Calculated properties

Within r2SCAN with HSE06 band edges, a H(i) center in AgGaS5Zn3 (space group P1, triclinic) (optimal growth conditions for forming the defect) is found to have a formation energy (charge +1, Fermi level at VBM) of 0.39 eV and a formation energy (charge -1, Fermi level at VBM) of 4.01 eV. The (011) surface of Y6Mg5Bi (space group Immm) (ending in half a plane of Bi over Y) was studied in r²SCAN, where its specific surface energy equals 1.0 J/m². A H(i) center in zinkosite (O4SZn) was studied in r2SCAN with HSE06 band edges (remark: By its imaginary polar vibration the perfect crystal would distort at 0 K, and these numbers are for the undistorted form), where its number of singly occupied orbitals in the +1 charge state equals 0.00, its number of singly occupied orbitals in the 0 charge state equals 1 and its number of singly occupied orbitals in the -1 charge state equals 0.00. Within HSE06, a Te(i) center in ordered Cd0.5Zn0.5Te (space group P-4m2, tetragonal) is found to have a charge-state transition level (2+/+) referenced to the VBM of 0.09 eV, a charge-state transition level (2+/+) under the CBM of 1.73 eV, a charge-state transition level (+/0) referenced to the VBM of 0.24 eV and a charge-state transition level (+/0) under the CBM of 1.58 eV. Within r2SCAN with HSE06 band edges, an Al(Hf) center in ordered Hf0.5Ti0.5O2 (space group I41/a, tetragonal) is found to have a number of singly occupied orbitals in the +1 charge state of 0.00, a number of singly occupied orbitals in the 0 charge state of 1 and a number of singly occupied orbitals in the -1 charge state of 0.00. N interstitial migration in ordered zinc-blende Si0.5Ge0.5 (singly negative) was studied in r²SCAN, where its migration barrier in all three dimensions equals 1.21 eV. Ge3La8Se5 (space group R-3m, rhombohedral) was studied in r2SCAN+rVV10, where its ΔEf equals -1.9 eV atom⁻¹. B6Ba6O18SrZr(02-21) surface (space group R-3, rhombohedral) (terminated by 2 O over B and, on the other side, terminated by B over O) was studied in r²SCAN, where its surface energy γ̄ (mean of top and bottom surfaces) equals 0.92 J/m², its filled surface-state level above Ev equals 0.78 eV, its energy separation of unfilled surface states below the conduction-band bottom equals 0.55 eV and its azimuthally averaged mean surface stress (tensile > 0) equals 0.3 N/m.